* EuSrHfZrO6 (F-43m), at 4 GPa: PBE net moment 0.70 μB/atom
* HfZr3O8 (P-4m2, No. 115): PBE mean electron mass 0.88 m_e
* In2AlPSb2 (I-4m2): PBEsol energy of formation -0.10 eV/atom
* RbNa5S6 (Amm2): LDA volume 22.7 Å³/atom